compound	case	functional	zero-point energy [eV]
gaseous SeMe(SiH3)⁻	doublet, in loosely held pieces, anion of: methyl(silyl)selenium	ωB97X-D3(BJ)	1.536